Computed values

Crystal & Space group & Case & Theory & Remark & Electron affinity [eV] \\
\hline
SnCdK2S4(1 0 0) & I-4 & 14.5-Å-thick slab & HSE06 & - & 3.51 \\
SnSSe & C2/m & free-standing 2D crystal, layer number N = 1 & HSEsol & - & 5.16 \\
PtSnTi2Se8 & C2/m & free-standing 2D crystal, 2L & rev-vdW-DF2 & - & 5.51 \\
TaNaBr6 & C2/m & free-standing 2D crystal, 2L & SG4 & - & 4.79 \\
YLuS3 & Cmcm & (110) surface, 7.1 Å film & PBEsol & - & 4.26 \\
LaFI2 & - & Y substitutional on La in a sheet, sublattice concentration 1/9 & HSE06 & - & 3.32 \\
Hg4TeSO8 & P2 & free-standing 2D crystal, layer number N = 1 & rev-vdW-DF2 & - & 5.09 \\
Sn2ZrS5Se & Cm & free-standing 2D crystal, 2L & r²SCAN+D3(BJ) & - & 5.60 \\
CdO & Pm-3n & (111) surface, 5.4 Å film & HSE06 & - & 4.06 \\
CoCaF4(0 0 1) & I4_1/a & 10.9-Å-thick slab & PBEsol & - & 4.44 \\
CuTa2O6 & P-1 & (001) surface, 5.9 Å film & r2SCAN & not the ground state & 3.60 \\
CrYLaN4(1 0 0) & P2_1/m & 10.5-Å-thick slab & PBEsol & - & 4.07 \\
Zn4HgS3Se2(1 0 0) & Imm2 & 3.9-Å-thick slab & LDA & - & 3.72 \\
SrGeN2(0 0 1) & P2_1/c & 13.1-Å-thick slab & optB88-vdW & - & 1.95 \\
InCaBr3 & - & (010) thin film, thickness ≈ 14 Å, Ag substituted for the outermost In & r2SCAN & - & 3.04 \\
Li3Ba2NbN4 & C2/c & (001) surface, 4.8 Å film & PBEsol & - & 1.12 \\